Compound & Space group & System & Theory & Result \\
\hline
monoclinic ordered ZnGeAs$_{1.5}$P$_{0.5}$ & C2 & Sb$_\text{Ge}$ & r²SCAN with HSE06 band edges & charge-state transition level (1+/0) referenced to the VBM 1.13 eV; charge-state transition level (1+/0) under the CBM 0.22 eV \\
tetragonal ordered CdGe$_{0.5}$Si$_{0.5}$As$_{2}$ & I-4 & H$_\text{i}$ & r²SCAN+rVV10 with HSE06 band edges & charge-state transition level (1+/1-) referenced to the VBM 0.70 eV; charge-state transition level (1+/1-) under the CBM 0.31 eV \\